Calculated properties

[HSE06] wurtzite ZnO (space group P63mc), Ag on Zn's site next to Ga on Zn's site, charge +1, spin 1/2, about C1 symmetry, nucleus: Ga with 4 O at 1.83 to 1.87 Å, part of the defect, 3.53 Å from the atom with the most spin (remark: the isotropic part lacks core polarization): A_iso(⁶⁹Ga) = -0.90 MHz, b(⁶⁹Ga) (axial hf term, A∥ = a + 2b) = 0.28 MHz
[r²SCAN on r²SCAN+rVV10 geometries] am-HfO2 with a surface OH concentration of 6.7 per nm², intact adsorbed MeNH2, coverage 0.84 per nm² (remark: one small patch, and a learned potential made the glass): change in the vacuum energy level from the adsorbate-free to the adsorbate-covered surface = -0.40 eV
[binary-encounter-Bethe (BEB) theory on G0W0 levels//ωB97X-D3(BJ)] gaseous Ta(NtBu)(OH)3, name: (tert-butylimido)trihydroxotantalum (remark: not checked against measurements): total ionization cross section at an incident electron energy of 70 eV = 24.7 Å², total ionization cross section at an incident electron energy of 100 eV = 24.4 Å², total ionization cross section at an incident electron energy of 200 eV = 19.8 Å², total ionization cross section at an incident electron energy of 500 eV = 11.9 Å², total ionization cross section at an incident electron energy of 1000 eV = 7.24 Å²
[HSE06 (relaxed in HSE06)] Cl dopant at the O site of amorphous In-Zn-O with cation ratio In:Zn = 2:1, at an O site originally bonded to In at 2.05 Å, In at 2.10 Å, In at 2.20 Å, In at 2.34 Å (remark: a learned potential made the glass; not checked against measurements; one site in one model): Fermi level, counted upwards from the conduction band minimum, at which the ion takes two electrons and parts into a neutral O vacancy and a distant ion (charge +1) = 0.70 eV
[HSE06] Si, (S_Si + H_i) complex, in its lowest form at each charge: lowest principal value of the elastic dipole tensor for q = +1, EF = E_VBM (positive = expansive) = 0.8 eV, intermediate principal component of the defect elastic dipole in charge state +1, Fermi energy at the valence-band maximum, positive for a defect that expands the host = 0.8 eV, largest principal value of the elastic dipole tensor in charge state +1 with the Fermi level at the VBM (positive for lattice expansion) = 7.7 eV
[PBEsol ΔSCF on r²SCAN geometries] GaSb, (V_Ga + V_Sb) complex, charge -2, atom: Ga with 3 Sb at 2.61 to 2.62 Å, 3.2 Å from the defect (remark: such values missed their lab check, which had only other elements; one k-point can split like atoms by about 0.3 eV; less sure, as charge may have moved towards the hole): change in gallium 2p binding energy from its perfect-crystal value = 0.09 eV
[RPBE//rev-vdW-DF2] the reaction Al(C2H5)(hfac)* → Al(hfac)* + C2H5* on Al/Cu-terminated η2-CuAl(001) (axes b < c < a), hfac: hexafluoroacetylacetonate (remark: this method puts whole depositions too far uphill): reaction energy with each species adsorbed separately = 0.66 eV
[LDA] anatase TiO2 with 4 Sb for Ti and 1 Ti vacancy in 16 formula units, lowest arrangement found, stress-free, space group P1, the ideal anatase cell's axes a ≤ b (remark: the same calculation in r2SCAN+rVV10 missed its lab check): soft TO mode frequency for E ∥ a = 157 cm⁻¹, soft-mode frequency along the b axis = 261 cm⁻¹, polar soft-mode frequency ωSM along c = 341 cm⁻¹, soft-mode dielectric strength normalised to the sum over all polar phonons (E ∥ a) = 0.10, soft-mode fraction of the ionic dielectric constant along b = 0.17, ratio of the soft-mode dielectric strength to the ionic permittivity along c = 0.21
[PBEsol] Ni adatom on Zr(0001) (remark: the same calculation in r2SCAN+rVV10 missed its lab check on metal adatoms; one such structure, met by chance): E_ads (free-atom reference) after it has entered or rearranged the surface = -5.948 eV
[r²SCAN+rVV10] polar o-ZrO2 with 12.5% of the cations replaced by Ce, clamped to the polar phase's (111) plane at +2% biaxial strain, in its own lowest orientation, one quasi-random Zr28Ce4O64 cell: mean qB(Ce) = 2.41 e, mean qB(Zr) = 2.69 e, mean qB(O) = -1.33 e
[RPBE on rescaled r²SCAN geometries] CoSi2 (space group Fm-3m), Ar trapped at a vacancy of Si (remark: not checked against measurements): common logarithm of the vacancy content per matrix atom that puts half of the Ar in Ar–vacancy complexes at 100 °C = -26.8, common logarithm of the vacancy content per matrix atom that puts half of the Ar in Ar–vacancy complexes at 400 °C = -14.7, common logarithm of the vacancy content per matrix atom that puts half of the Ar in Ar–vacancy complexes at 800 °C = -9.1
[r2SCAN] alpha-quartz GeO2 (space group P3121), Hf on Ge's site next to P on Ge's site, charge +1, C1 symmetry, local vibrational mode: the 6th highest of 9, in a phonon gap: fractional contribution of a nearby germanium atom to the kinetic energy of the mode (lesser of 2 such contributions) = 0.04, vibration angle of the defect's P atom with respect to the c-axis = 8 degrees
[r²SCAN+rVV10] GaN(0001) with Cl at three quarters of a monolayer relative to the top Ga layer, ligand transfer Cl* + Zn(C2H5)2 → C2H5* + ZnCl(C2H5), which hands C2H5 to a top Ga atom (originally bonded to 3 N and 2 Cl), 1.05 nm² cell (remark: not checked against measurements; the polar slab has an unscreened field): adsorption energy before reaction (negative if bound) = -0.63 eV, reaction energy with products still adsorbed, relative to the separated reactants = -0.76 eV
[DD-PBE0 on HSE06 geometries] rutile O2Ti, Pd_Ti defect, charge -2, spin 1, about D2h symmetry, nucleus: Ti with 6 O at 1.86 to 2.03 Å, 3.53 Å from the atom with the most spin, mean of 4 alike (remark: hardly checked against measurements for such a metal; the orbital term is left out, and may be large): dipolar hyperfine constant T for ⁴⁷Ti (A∥ = a_iso + 2T) = 0.30 MHz
[HSE06] sinoite (N2OSi2), (B_Si + V_O) complex, in its lowest form at each charge (remark: it may have changed its form; not checked against measurements): ΔE_form (-2% biaxial strain, (001) plane, q = -1, EF at VBM) = -94 meV
[HSE06-D3(BJ)//r²SCAN+rVV10] CaF2(111), ligand transfer F* + Hhfac → hfac* + HF, which hands hfac to a top Ca atom (originally bonded to 7 F), 1.52 nm² cell (remark: r2SCAN+rVV10 missed its lab check on barriers; a higher saddle may lie on the way; a lower path may exist; no saddle was found): overall energy barrier, desorption included (largest energy rise from any state to any later state) = 0.91 eV
[r²SCAN+rVV10 on rescaled rev-vdW-DF2 geometries] subsurface F_i beneath Ni/Si-terminated NiSi(010), axes b < a < c, 1.7 F atoms/nm², most stable site 2.15 to 4.3 Å deep (remark: the same calculation in rev-vdW-DF2 missed its lab check on pure metals): absorption energy of fluorine with respect to gaseous HF minus half a molecule of H2 (negative values are exothermic) = 2.91 eV, energy referenced to fluorine adsorbed on the surface = 4.65 eV
[r²SCAN on PBEsol geometries] Au (space group Fm-3m), interstitial B at the 1/2⟨110⟩ 60° dislocation, Burgers vector 1/2⟨110⟩, line along ⟨110⟩, glide plane (111), one defect per 8.7 Å of line (remark: this method missed its lab check in other metals): defect–dislocation binding energy, positive for attraction = 0.43 eV
[r²SCAN ΔSCF] monoclinic O2Zr (space group P2_1/c, #14), (Si_Zr + Ta_Zr) complex, charge +1, atom: O with 1 Si at 1.69 Å and 3 Zr at 2.41 to 2.84 Å, 1.7 Å from the defect (remark: such values missed their lab check): O 1s XPS chemical shift vs. the equivalent site in the defect-free crystal = 0.58 eV, O 1s core-level binding energy shift relative to the average over O sites in the perfect crystal = 0.81 eV, O 1s BE shift due to initial-state effects, relative to the same lattice site in the pristine bulk = 0.32 eV, final-state term of the O 1s CLS (referenced to the equivalent site in the defect-free bulk) = 0.26 eV
[RPBE ΔSCF on r²SCAN+rVV10 geometries] clean TiN(100) surface, B atom (bonded to 3 C, and to N of the surface) of intact adsorbed BMe3, coverage 0.86 per nm² (remark: its lab check passed, but had no case like this; the hole is probably overscreened in this small cell): EB(B 1s) (EF = 0, calibrated to one experimental line) = 190.35 eV
[RPBE//rev-vdW-DF2] atomic Si adsorbed on Si-terminated tetragonal WSi2(112) precovered with 12.9 O per nm², 1.24 nm² cell (remark: the same calculation in rev-vdW-DF2 missed its lab check on clean surfaces; the surface itself rearranges; the layer rearranges into a higher form than its reference, and a lower one may exist; may include a further rebuilding of the surface): energy of formation from SiH4(g) and H2(g) = 1.23 eV, change in adsorbate binding energy from the clean surface (positive = weakened, negative = strengthened) = 1.18 eV
[HSE06] cubic Y2O3 (space group Ia-3), Ir on Y's site, on the 8a site with 6 O neighbours at a mean 2.28 Å (remark: spin-orbit coupling matters here, and is left out; less sure for a partly filled d or f shell; the carriers may be the host's own; a charge may not be stable; the host's gap may be too narrow): transition level (3-/4-) above Ev = 5.22 eV, transition level (3-/4-) below Ec = 0.44 eV
[PBEsol ΔSCF on r²SCAN+rVV10 geometries] clean MgO(100) surface, surface Mg atom (bonded to 5 O, and to Al of the adsorbate; 0.1 Å below the adsorbate-free surface's top heavy atom; one of 2 alike) beside the adsorbed product of the step AlMe3 → AlMe2* + Me*, coverage 0.71 per nm² (remark: its lab check passed, but had no case like this; its calibration, in a metal, may not carry over; the product may have lower forms): EB(Mg 2p3/2) (adsorbate-free surface E_vac = 0, calibrated to one experimental line) = 53.44 eV
[harmonic transition-state theory on r²SCAN+rVV10//rev-vdW-DF2] reaction Rh(EtCp)(chd)* → Rh(cyclo[C(CHCH3)CHCHCHCH])(chd)* + H* on Rh(111) precovered with 7.6 O per nm², 1.57 nm² cell, chd: 1,3-cyclohexadiene (remark: the same calculation in rev-vdW-DF2 missed its lab check on clean surfaces' barriers; the layer has a lower arrangement that the search missed; the barrier may be too high, as the path starts above the reactants' lowest state; counts from the reactant's rearranged layer; the top may be too high, as its layer is in a higher form than the reactant's; the search may have missed a lower arrangement of the layer; any barrier to entering the layer is left out; the slab's lower magnetic state isn't used; may be too fast, as any rise to the separated fragments isn't counted): base-10 logarithm of the reaction probability per incident gas molecule at 300 °C, if not blocked by the layer = 0.0
[r²SCAN ΔSCF on HSE06 geometries] SiO2/strained-Si0.75Ge0.25(110) (in-plane lattice constant of Si), Si atom (bonded to 4 O at 1.57 to 1.74 Å; 2.3 Å from the defect's centre; 2.3 Å into the amorphous SiO2 from the interface) at interstitial H (charge +1; 1.2 Å into the amorphous SiO2 from the interface) in a stack (remark: atoms' shifts narrowly missed their lab check; one small model of the interface; the frozen core made Si's shifts 12% too large in test molecules): XPS binding-energy shift of Si 2p from the same atom's defect-free value = 1.34 eV
[r²SCAN+rVV10] nickel at the coincidence interface joining Cu(111) to a graphene bilayer, substituting on the most open Cu site, one solute atom per 0.66 nm², matched at 12:13 surface cells, rotated by 16.1°, graphene strained by -1.5% and -1.5% (remark: not checked against measurements; an idealized interface, with no sites tried inside the graphene): solute binding energy relative to a substitutional site in bulk Cu, negative if bound = 0.20 eV
[ωB97M-V/C-PCM//B3LYP-D4] hydrolysis of Si(OH)2F–OSi(OH)3 (a cluster mimicking SiO2) at the Si–O bond promoted by HF(aq), 3 further explicit waters, etchant at 1 mol/L, associative path (remark: this method missed its lab check): largest free energy barrier at 25 °C measured from the reactants or any preceding minimum = 73.3 kJ mol⁻¹, per-bond log10 TST rate (rate in s⁻¹) for 1 M etchant at T = 25 °C = -0.1
[HSE06] missing O atom near the interface of a HfO2 film on GaN(0001), 3.0 Å into the amorphous HfO2 from interface 1, the Ga face, (0001), of GaN against HfO2, at a site bonded to 3 Hf, Fermi level at the VBM of GaN, against O2 molecules (remark: one site in one model; includes a wider rearrangement of the stack; the defect moves or rebonds away from this site; not checked against measurements): formation energy, charge state +1 = 1.93 eV
[r2SCAN] Al transport along the coincidence interface of Cu(111) with Ru(0001), matched at 13:12 surface cells, rotated by 16.1°, Ru strained by -2.7% and -2.7% (remark: this method missed its lab check; an idealized interface): energy of substitutional Al relative to the lowest-energy Al configuration there = 0.00 eV, substitutional aluminum–copper vacancy pair energy relative to the most stable aluminum state there = 0.74 eV, relative energy of the Al interstitial or interstitialcy, referenced to the most stable Al state there = 2.06 eV
[r²SCAN+rVV10] short-circuited Pt(111)/wurtzite Al0.67Sc0.33N(0001)/Pt(111) capacitor, 8 cation planes thick, ordered alloy with zigzag chains of the rarer cation, fcc Pt strained to fit the film, abrupt single-domain model, polarized from bottom to top, with one added H atom in the layer of cation plane 6 from the bottom, one per 55 Å², neutral cell, planes counted from the interface that the polarization points away from (remark: not checked against measurements): layer-projected DOS at the Fermi energy, cation layer 1 = 0.020 per eV per cation, layer-projected DOS at the Fermi energy, cation layer 2 = 0.0029 per eV per cation, layer-projected DOS at the Fermi energy, cation layer 3 = 0.00034 per eV per cation, layer-projected DOS at the Fermi energy, cation layer 4 = 8.2e-05 per eV per cation, layer-projected DOS at the Fermi energy, cation layer 5 = 0.00013 per eV per cation, layer-projected DOS at the Fermi energy, cation layer 6 = 0.00046 per eV per cation
[CCSD(T)//ωB97X-D3(BJ)] gas-phase dissociative electron attachment e⁻ + CoCl2(NCMe) → CoCl2⁻ + MeCN, NCMe: acetonitrile (remark: not checked against measurements): reaction threshold energy from thermochemistry at 0 K = -1.55 eV
[PBEsol on r²SCAN geometries] extra lanthanum atom in amorphous SiOₓ where x = 1.75, charge +2, Fermi level at mid-gap, mean over cells' lowest sites (remark: not checked against measurements; the glass is a bond-switching model): E_sol (ref. bulk La) = 0.93 eV, solution energy relative to an isolated La atom = -3.82 eV